Simulation summary

Formula  Symmetry  System  Functional  Result  measured
C4H12Br4CuN2  C2/c, #15  6 GPa  rVV10  minimum optical phonon frequency ω_min at the Γ point (imaginary modes negative) 38.65 cm^-1  -
GaLi8  I4/mmm, #139  -  r²SCAN  minimum optical phonon frequency ω_min at the Γ point (imaginary modes negative) 134.8 cm^-1  -
Cs2SiF6  Fm-3m  -  GGA-PBEsol  minimum optical phonon frequency ω_min at the Γ point (imaginary modes negative) 61.07 cm^-1; average high-frequency dielectric constant 2.055; orientationally averaged refractive index in the long-wavelength limit 1.433; extraordinary minus ordinary refractive index 0.000  refractive index 1.391 (cubic, at 589 nm)
C9H5F3MoO3  P1  at 4 GPa  r²SCAN+D3(BJ)  minimum optical phonon frequency ω_min at the Γ point (imaginary modes negative) 57.27 cm^-1  -
distorted-rutile niobium dioxide  I4_1/a, #88  shear strain of +3.6% between the [001] and [110] directions  GGA-PBEsol  minimum optical phonon frequency ω_min at the Γ point (imaginary modes negative) 67.16 cm^-1  -
PtRuCa2O6  C2/m, #12  -  PET-OMat-S (machine-learned potential)  minimum optical phonon frequency ω_min at the Γ point (imaginary modes negative) 104.5 cm^-1  -
Ni3SnS4  P-43m, #215  -  vdW-DF-C09  minimum optical phonon frequency ω_min at the Γ point (imaginary modes negative) 71.15 cm^-1  -
IrSr2CdO5  Immm, #71  -  SevenNet-0 (machine-learned potential)  minimum optical phonon frequency ω_min at the Γ point (imaginary modes negative) -113.1 cm^-1  -
HgCa2C3N6  C2/m, #12  -  GGA-PBEsol  minimum optical phonon frequency ω_min at the Γ point (imaginary modes negative) -69.31 cm^-1  -
SnGeSi2O8  P3, #143  -  PET-OMAD-S (machine-learned potential)  minimum optical phonon frequency ω_min at the Γ point (imaginary modes negative) -69.30 cm^-1  -
Cd2Fe3B2  Cmmm, #65  -  MACE-MPA-0 (machine-learned potential)  minimum optical phonon frequency ω_min at the Γ point (imaginary modes negative) 65.12 cm^-1  -
AuGdOSe  P4/nmm, #129  -  GGA-PBEsol  minimum optical phonon frequency ω_min at the Γ point (imaginary modes negative) -70.53 cm^-1  -
PbSi7C2  Cm, #8  -  PET-OMat-S (machine-learned potential)  minimum optical phonon frequency ω_min at the Γ point (imaginary modes negative) 86.62 cm^-1  -
C18H10Cl2N2O4  P2_1/c, #14  -  rVV10  minimum optical phonon frequency ω_min at the Γ point (imaginary modes negative) 23.74 cm^-1  -
Ag2Co3Rh  Amm2, #38  -  PET-OMat-S (machine-learned potential)  minimum optical phonon frequency ω_min at the Γ point (imaginary modes negative) 96.63 cm^-1  -
SnPb6S3Se4  Cm, #8  -  MACE-MPA-0 (machine-learned potential)  minimum optical phonon frequency ω_min at the Γ point (imaginary modes negative) 16.54 cm^-1  -